- SiO₂ on strained Si₀.₇₅Ge₀.₂₅(110), lattice-matched in-plane to Si, Si dangling bond (backed by three Si, a centre of the Pb family) near the interface, 0.7 Å into the Si0.75Ge0.25 from interface 2, total charge 0, reaction: Si• + H2 → Si-H + H: HISS + transition-state theory with a kT/h prefactor (remark: one path at one site in one model; the released atom ends up bonded, not free; the same calculation in HSE06 missed its lab check) log10 k_f (k_f in s⁻¹, ZPE-corrected) at 125 °C 1.0, log10 k_f (k_f in s⁻¹, ZPE-corrected) at 400 °C 6.1, common logarithm of the zero-point-corrected back-reaction rate in s⁻¹ at 125 °C 7.4, common logarithm of the zero-point-corrected back-reaction rate in s⁻¹ at 400 °C 9.9
- regular Si-N bond near the interface of nitrided SiO2 on Si(001), 1.5 Å into the amorphous SiO2 from interface 1, total charge 0, reaction: Si-N + HF → Si-F + H-N: r2SCAN + transition-state theory with a kT/h prefactor (remark: one path at one site in one model; may include a change elsewhere in the stack; not checked against measurements) log10 k_f (k_f in s⁻¹, ZPE-corrected) at 125 °C 4.7, log10 k_f (k_f in s⁻¹, ZPE-corrected) at 400 °C 8.3, common logarithm of the zero-point-corrected back-reaction rate in s⁻¹ at 125 °C -3.5, common logarithm of the zero-point-corrected back-reaction rate in s⁻¹ at 400 °C 3.4